DFT results

SCAN predicts that a neutral Al vacancy defect (next to 2 As and 2 Sb) in ordered AlAs0.5Sb0.5 [P-4m2] (32-atom cell, from the pure elements) (remark: doubtful: it includes the strain energy of another functional's geometry) has a formation energy of 3.59 eV.